Simulation summary

Au [Fm-3m, No. 225], unsupported (111) film with a thickness of 0.71 nm, made, 3 atomic layers, with 6.8 N atoms/nm² adsorbed in an ordered layer on the top face / r2SCAN (remark: not checked against measurements; the adsorbed layer is unstable against desorbing as molecules) / adsorption energy per N atom relative to ½ N2 (negative = bound, no ZPE): 2.73 eV
YAl3N4 [Cm, No. 8], point defect Au_Y, an ordered alloy / r²SCAN with HSE06 band edges (remark: spin-orbit coupling matters here, and is left out; less sure for a partly filled d or f shell; the carriers may be the host's own; a charge may not be stable; the host's gap may be too narrow) / E(2+/+) - E_VBM: 0.97 eV / E_CBM - E(2+/+): 2.74 eV
NH2/NH-terminated β-Si3N4(0001) (6.0 and 6.0 nm⁻², respectively), reaction N-H* + Mg(EtCp)2 → N-Mg(EtCp)* + EtCpH (first ligand exchange), 1.50 nm² cell / r²SCAN+rVV10 (remark: not checked against measurements; a ligand has slipped in that state) / adsorption energy prior to reaction (negative values indicate binding): -0.82 eV
Pt2Si [I4/mmm, No. 139], unsupported (101) film with a thickness of 2.96 nm, made, 27 atomic layers, both faces Pt-terminated and cut 0.82 Å above the next Si layer, 300 K, current along [010], by projection on atomic spheres / r2SCAN / fraction of the ballistic conductance carried by layer 7 from the top (Pt): 5.2 % / fraction of the ballistic conductance carried by layer 8 from the top (Si): 1.0 % / fraction of the ballistic conductance carried by layer 9 from the top (Pt): 5.0 % / fraction of the ballistic conductance carried by layer 10 from the top (Pt): 4.8 % / fraction of the ballistic conductance carried by layer 11 from the top (Si): 0.9 % / fraction of the ballistic conductance carried by layer 12 from the top (Pt): 4.7 %
O vacancy near the SiO2/Al0.25Ga0.75N interface, polar faces of Al0.25Ga0.75N, 1.4 Å into the amorphous SiO2 from interface 1, the metal face, (0001), of Al0.25Ga0.75N against SiO2, at a site bonded to 1 Ga + 2 Si / HSE06 (remark: one site in one model) / net spin magnetic moment in charge state -2: 0.00 μ_B / shortest distance between neighboring atoms across the vacancy, Si-Ga, charge state -2: 2.53 Å
hydroxylated α-Al2O3(0001) slab bearing 15.3 bridging OH per square nanometer of surface, band of the Mo-F stretch of F bonded to Mo (the lower in wavenumber of 2 such; one mode per cell) at the reacting site after the step O-H* + MoF6 → O-MoF5* + HF, 1.4 nm² cell / rev-vdW-DF2 (remark: not checked against measurements; the product may have lower forms; less sure, as it couples to atoms that were held) / out-of-plane IR intensity per cell: 15 km/mol
GB diffusion of Cl in the Σ5 (210)[001] symmetric tilt GB of fcc Ir / RPBE (remark: the same calculation in r2SCAN missed its lab check) / sum of migration energy along [001] and any defect formation energy: 2.02 eV / sum of migration energy along [1-20] and any defect formation energy: 2.46 eV / activation energy difference relative to bulk diffusion, along the easiest direction: -0.96 eV / minimum Qgb plus segregation energy, relative to lattice diffusion: -2.96 eV
gas-phase protolysis Si(CH3)3(N(CH3)2) + CH3SH → Si(CH3)2(N(CH3)2)(SCH3) + CH4 / ωB97M-V//ωB97X-D3(BJ) (remark: this method missed its lab check on activation energies) / ΔH‡(298 K) relative to separated reactants on the singlet surface: 201.1 kJ mol⁻¹
ZrSi2 [Cmcm, No. 63], vacancy-mediated migration of platinum, on Si's site, paired with a vacancy of Si, axes c < a < b, rich limits set by the pure elements or spontaneous vacancies, ignoring other compounds / r2SCAN (remark: this method missed its lab check; diffusion in real samples may be far faster) / Zr-rich activation energy for diffusion via equilibrium vacancies: 1.94 eV / Si-rich activation energy for diffusion via equilibrium vacancies: 2.73 eV
amorphous In-Ga-Zn oxide (In:Ga:Zn = 1:4:1), In atom (with a share of the trapped electrons; neighbours O at 2.17, 2.19, 2.29 and 2.32 Å; nearest metal Zn at 2.57 Å; 4.3 Å from the defect) at interstitial H (charge -1; as a hydroxyl; nearest metals Zn at 2.3 Å, Ga at 2.3 Å, In at 2.5 Å, Ga at 2.8 Å and Ga at 3.0 Å) / HSE06 on r²SCAN geometries (remark: such values missed their lab check, which had only other elements; a learned potential made the glass; metals trap two of the electrons, and in HSE06 such forms are almost never as stable as charge +1) / ¹¹⁵In quadrupolar coupling constant C_Q: 410 MHz / EFG asymmetry parameter η: 0.34
amorphous oxide with a metal composition of In:Ga:Zn = 3:2:1, O atom (bonded to 2 In and 2 Ga at 2.00 to 2.28 Å), defect-free, quenched sample 8 / r2SCAN (remark: such values missed their lab check; a learned potential made the glass) / ¹⁷O quadrupole coupling C_Q (eQV_zz/h): -2.58 MHz / EFG asymmetry parameter η: 0.36
bare Pt(111), ordered monolayer of the alkyne C6H10 (R-C≡CH → RCC* + ½ H2, R = butyl) / r²SCAN+rVV10 on rev-vdW-DF2 geometries (remark: this kind of calculation missed its lab check; at one density or more, includes a rearrangement of the surface) / surface coverage that minimizes the energy per molecule (out of 3.75, 4.28 and 5): 4.28 molecules/nm²
H-terminated Ge(111) (one H per surface Ge atom), etch step (*Ge)GeH2F + HF(g) + H2O(g) → *GeH + GeH2F2(g) + H2O(g) (HF breaking the last Ge-Ge back bond, with H2O as the proton's relay), 1.25 nm² cell / r²SCAN+rVV10 (remark: the saddle covers only part of the step) / Ge-F distance at the transition state (a bond that the reaction forms): 1.81 Å / O-H distance at the transition state (a bond that the reaction forms): 1.04 Å / Ge-H distance at the transition state (a bond that the reaction forms): 2.73 Å / scissile F–H bond length in the transition structure: 1.41 Å / scissile O–H bond length in the transition structure: 0.99 Å / TS bond distance of the Ge–Ge bond cleaved in the reaction: 3.32 Å
Si-O bond hydrolysis of SiF3-OH with H3PO4 assistance in aqueous medium, 3 further explicit waters, etchant at 1 mol/L, associative path / PBE0-D3(BJ)/SMD//B3LYP-D4 (remark: this method missed its lab check; in ωB97M-V/SMD it lies below a neighboring minimum, so is no barrier from that side; a structure keeps a stray imaginary mode) / free energy of the H-transfer transition state TS3 relative to the isolated reactants at 25 °C: 11.7 kJ mol⁻¹
a-InZnO (In:Zn = 5:1), In atom (bonded to 5 O; 3.49 Å from the defect) at an O vacancy holding two H (charge +2; as one H on metal and a hydroxyl; the missing O was bonded to 3 In; nearest metals In at 2.0 Å, In at 2.3 Å, In at 2.7 Å, Zn at 2.8 Å and In at 3.5 Å) / r2SCAN (remark: not checked against measurements; a learned potential made the glass; without the cell's charged background, about 0.2 eV higher per unit of positive charge; with the core hole its sign may differ) / initial-state indium 1s core-electron binding energy minus its mean value in the film without defects: 0.29 eV / initial-state In 1s core-level binding energy shift relative to the same atom in the defect-free structure: 0.01 eV
wurtzite GaN [P63mc, No. 186], point defect Fe_i, net spin 4 μB at charge +2 and 3 μB at charge +1 / HISS + one-dimensional multiphonon theory with HSE06 coupling (remark: from an extrapolated curve; such values missed their lab check badly, and real capture can be far faster) / direct MPE hole capture cross section at 300 K (initial charge +1): 1.3e-24 cm²
(20-21) symmetric tilt grain boundary about [1-210] in h.c.p. Ru, pulled along its normal at 0 K with the lateral lattice held, 44-site bicrystal 2.7 Å across at its narrowest with boundaries 13 Å apart, 450 eV cutoff, strain counted from the clean bicrystal's length, tension positive / r2SCAN (remark: not fully relaxed) / normal stress at 21% elongation: 25.3 GPa
elementary step AlH(CH3)2* → AlH(CH3)* + CH3* on NiAl(110) (Al/Ni termination) precovered with 1.2 N,N'-diisopropylacetamidinate per nm², 1.64 nm² cell, iPr-amd: N,N'-diisopropylacetamidinate / RPBE//rev-vdW-DF2 (remark: this method puts whole depositions too far uphill) / ΔrE for separately adsorbed species: 0.26 eV
m-HfO2, Sn_Hf-Sn_Hf associate, in its lowest form at each charge / HSE06 (remark: the supercell may bias an open shell's anisotropy; not checked against measurements) / ∂E^f/∂ε_biax, (001) plane, tensile ε > 0, q = +1, EF = VBM: 50 meV/% / formation energy change per unit tensile strain under [100] uniaxial stress, q = +1, EF at the valence band maximum: 4 meV/%
quartz (SiO2) [P3221, No. 154], Hf_Si-Hf_Si associate, charge -1, spin 1/2, about C1 symmetry, nucleus: O with 1 Si at 1.59 Å and 1 Hf at 1.96 Å, 4.62 Å from the atom with the most spin / HSE06 / ¹⁷O A-tensor eigenvalue of smallest magnitude: -19.4 MHz / oxygen-17 hyperfine interaction tensor eigenvalue with the middle absolute value: -19.6 MHz / ¹⁷O principal hyperfine coupling constant (largest in magnitude): -29.1 MHz / core-polarisation term of the isotropic ¹⁷O HFCC: 2.12 MHz
a-GaZnO (Ga:Zn = 1:2), O atom (bonded to 1 Ga and 3 Zn; to 1 Ga and 2 Zn without the defect; 3.54 Å from the defect) at an O vacancy with one H 2.1 Å away (charge +1; as H on metal; the missing O was bonded to 3 Ga; the metals nearest to the vacant site are Ga at 1.9 Å, Ga at 2.2 Å, Ga at 2.4 Å, Zn at 2.6 Å and Zn at 2.7 Å) / r2SCAN (remark: not checked against measurements; a learned potential made the glass; without the cell's charged background, about 0.2 eV higher per unit of positive charge; with the core hole its sign may differ) / initial-state oxygen 1s core-electron binding energy minus its mean value in the film without defects: -0.08 eV / initial-state O 1s core-level binding energy shift relative to the same atom in the defect-free structure: 0.36 eV
RhCl(PF3)2(a) → RhCl(PF3)(a) + PF3(a) on Rh(211) precovered with 7.9 × 10¹⁴ CH3/cm², 1.78 nm² cell / harmonic transition-state theory on optB88-vdW//rev-vdW-DF2 (remark: the same calculation in rev-vdW-DF2 missed its lab check on clean surfaces' barriers; the layer rearranges into a higher form than its reference, and a lower one may exist; a pose with a barely broken bond is lower; an adsorbed state may be short-lived; the search may have missed a lower arrangement of the layer; only an estimate, as no saddle converged; may be too fast, as any rise to the separated fragments isn't counted) / log10(k1/s⁻¹), forward step, T = 200 °C: 12.2 / log10(k1/s⁻¹), forward step, T = 300 °C: 12.3 / log10(k1/s⁻¹), forward step, T = 400 °C: 12.4
4H-SiC [P63mc, No. 186], Be_Si-O_C associate, 4H polytype, charge 0, on the C site with 4 Si at 1.88 to 1.90 Å and the Si site with 4 C at 1.88 to 1.89 Å, atom: Be with 3 C at 1.79 to 1.80 Å, part of the defect / HSE06 ΔSCF on r²SCAN geometries (remark: such values missed their lab check, which had only other elements) / Be 1s core-level binding energy shift relative to substitutional Be on the Si site in charge state -2: 1.50 eV
a-GaZnO (Ga:Zn = 1:5), Zn atom (bonded to 4 O; 3.92 Å from the defect) at an O vacancy (charge +2; the missing O was bonded to 4 Zn; nearest metals Zn at 1.9 Å, Zn at 2.0 Å, Zn at 2.3 Å, Zn at 2.4 Å and Ga at 2.9 Å) / LAK on r²SCAN geometries (remark: such values missed their lab check; a learned potential made the glass; the sign means little, as η is near 1) / ⁶⁷Zn NQCC (C_Q): -13.7 MHz
pristine TiN(100), ordered monolayer of the alcohol C8H18O (R-OH → RO* + ½ H2, R = octyl), 3.74 molecules per nm², 1 per cell / rev-vdW-DF2 (remark: this kind of calculation missed its lab check; such tilts were far too large) / tilt angle of the tails relative to the surface normal: 51 °
InGaZnO4 [P2/m, No. 10], Sn_Ga-Zn_Ga associate, Ga and Zn ordered in rows, charge +1, spin 1/2, about C1 symmetry, nucleus: Ga with 5 O at 1.85 to 2.15 Å, 1.94 Å from the atom with the most spin / DD-PBE0 on HSE06 geometries (remark: the isotropic part lacks core polarization) / ⁶⁹Ga isotropic hyperfine coupling: -70.2 MHz / dipolar hyperfine coupling T(⁶⁹Ga) (A∥ = A_iso + 2T): -0.97 MHz
AlN(10-10) with 1 ML NH2 atop surface Al and 1 ML H atop surface N (one per site), band of the antisymmetric Al-N stretch of NH bonded to three Al (one mode per cell) at the reacting site after the step N-H* + Hf(NEtMe)4 → N-Hf(NEtMe)3* + HNEtMe, 0.9 nm² cell / r²SCAN+rVV10 (remark: not checked against measurements; noisy force constants; the product may have lower forms) / out-of-plane IR intensity per cell: 4.9 km/mol
amorphous In-Zn oxide (In:Zn = 2:1), Zn atom (bonded to 4 O; 3.20 Å from the defect) at an O vacancy with one H 2.8 Å away (charge -1; as H on metal; the missing O was bonded to 3 In; the metals nearest to the vacant site are In at 1.4 Å, Zn at 2.0 Å, Zn at 2.4 Å, In at 2.5 Å and Zn at 3.2 Å) / LAK on r²SCAN geometries (remark: such values missed their lab check; a learned potential made the glass; the structure isn't a minimum in HSE06; it may ionize in a larger cell; metals trap two of the electrons, and in HSE06 such forms are almost never as stable as charge +1) / ⁶⁷Zn NQCC (C_Q): 14.2 MHz
α-phase PdCl2(110), reaction Pd* + 2 Cl* + 2 HBr(g) → Pd vacancy + PdBr2(g) + 2 HCl(g) at a top Pd atom (originally bonded to 4 Cl), 1.55 nm² cell / HSE06-D3(BJ)//r²SCAN+rVV10 (remark: r2SCAN+rVV10 missed its lab check on which materials etch; another spin state is close in energy) / energy of the overall reaction per atom removed: 5.04 eV
a-InGaO (In:Ga = 1:1), O atom (neighbours Ga at 1.87 Å (which has 5 O), In at 2.13 Å (6 O), In at 2.20 Å (6 O), In at 2.31 Å (6 O)), defect-free, quenched sample 7, 1 eV broadening, energy scale calibrated to ZnO's measured peak / LAK with a full core hole on r²SCAN geometries (remark: not checked against measurements; a learned potential made the glass) / maximum cross-section σ_max of the 1st of 3 O K-edge absorption peaks: 1.30 Mb / O K-edge XAS intensity at the top of peak 2 of 3 (as a cross section): 0.61 Mb / absolute height of the 3rd of 3 oxygen K-edge absorption peaks: 0.65 Mb
diffusion of the pair of substitutional S and a vacancy on Cu sites along the coincidence interface of Al-terminated θ-CuAl2(001) with TiN(001), matched at 1:4 surface cells, rotated by 0°, TiN strained by 0.3% and 0.3% / r2SCAN (remark: this method missed its lab check; an idealized interface; a path might leave an antisite behind; the defect's lowest form includes an antisite, and might come apart; a lower path may exist) / excess migration barrier over bulk for the easiest direction: 0.37 eV / migration barrier in the easiest direction minus the bulk's, plus the segregation energy: 0.13 eV
one Bi adatom at the triangular-microfaceted B step of the Cu(111) surface / r²SCAN+rVV10 (remark: this method missed its lab check on barriers) / migration barrier on the upper terrace, by hopping: 0.030 eV / diffusion barrier for hopping along the lower step edge: 0.318 eV / Ea for step descent by hopping (initial state at the upper step edge): 0.638 eV / additional step-edge barrier for hopping down, taken as descent saddle energy minus terrace saddle energy: 0.591 eV / step-edge exchange barrier for downward transport, referenced to the adatom at the upper edge: 0.051 eV / Ehrlich–Schwöbel barrier via atomic exchange (saddle-point energy at the step minus that on the terrace): 0.004 eV